First-principles data

GaAl2N2As (I-4m2)
functional: PBEsol+D3(BJ)
remark: doubtful: it includes the strain energy of another functional's geometry
formation energy: -0.55 eV/atom

Hf3ZrN4 (P-6m2)
functional: r2SCAN meta-GGA
density of states within about 0.2 eV of the Fermi level: 0.244 states/eV per atom
shear modulus (Hill average): 168.5 GPa
Young's modulus (Hill average): 419.1 GPa
elastic constant C11: 539.0 GPa
elastic constant C12: 149.0 GPa
elastic constant C13: 127.0 GPa